Compound, Space group, Method, Result
CeMnO5As, C2/c, HSE06, sizes of the largest moments within atomic spheres (Mn) 3.91 μB; sizes of the largest moments within atomic spheres (Ce) 0.94 μB
PtCuBiSe3, P212121, r²SCAN, hole mass (along b) 0.41 m_e; hole mass (along c) 0.97 m_e; hole mass (along a) 2.0 m_e
Rb3YAs2O8, P-3m1, r²SCAN, mean Bader charge (Rb) 0.87 e; mean Bader charge (Y) 2.32 e; mean Bader charge (As) 2.81 e; mean Bader charge (O) -1.32 e
Rh2YSi2, P4/nmm, r²SCAN, unscreened plasma energy of free electrons 4.37 eV; least unscreened plasma energy over polarisations 3.04 eV; lowest plasmon 18.76 eV; plasmonic quality −ε1/ε2 at 633 nm 0.03; sunlight absorbed by an opaque piece 41 %; daylight through a 10 nm film 33 %